According to DFT-r2SCAN, rhombohedral Al4 B4 Ba1 O14 Pb1 [R-3] has a cell volume per atom of 14.5 Å3/atom.
According to DFT-HSE06, tetragonal Cu3 Ga3 P8 S4 Si5 [I-4] has a cell volume per atom of 18.9 Å3/atom.
According to r2SCAN+rVV10, monoclinic Cs1 F6 In2 K1 [Cm] has a cell volume per atom of 19.3 Å3/atom.
At the DFT-r2SCAN level, cubic Se8 Tb6 Th1 [Fm-3m] shows a cell volume per atom of 25.5 Å3/atom.
At the r2SCAN+rVV10 level, tetragonal As1 In4 P2 Sb1 [I-4] shows a cell volume per atom of 28.2 Å3/atom.
At the DFT-r2SCAN level, TcAs [P213] shows a cell volume per atom of 15.3 Å3/atom.
At the DFT-HSE06 level, ZnGa2P4H4 [I-4] shows a cell volume per atom of 16.6 Å3/atom.
According to DFT-r2SCAN, HfZnAsN [P4/nmm] has a cell volume per atom of 16.1 Å3/atom.